Computed values

Q: What does HSE06 + transition-state theory with r2SCAN prefactors give for O vacancy in a-InGaZnO$_4$ (quench rate 3 K/ps) (168-atom model no. 5) (remark: a learned potential made the glass; not checked against measurements)?
A: The log₁₀ D$_{eff}$ (cm² s⁻¹) at 100 °C, accounting for trapping in charge state 0, with the Fermi level at the conduction-band minimum is -23.4, the log₁₀ D$_{eff}$ (cm² s⁻¹) at 200 °C, accounting for trapping in charge state 0, with the Fermi level at the conduction-band minimum is -18.6, the log₁₀ D$_{eff}$ (cm² s⁻¹) at 300 °C, accounting for trapping in charge state 0, with the Fermi level at the conduction-band minimum is -15.5 and the log₁₀ D$_{eff}$ (cm² s⁻¹) at 400 °C, accounting for trapping in charge state 0, with the Fermi level at the conduction-band minimum is -13.4.